Computed values

BaZnF4 [No. 36], (100) surface, terminated by BaZnF4 over BaZnF4, from the bulk band edges by r2SCAN meta-GGA => valence band maximum below the vacuum level 6.5 eV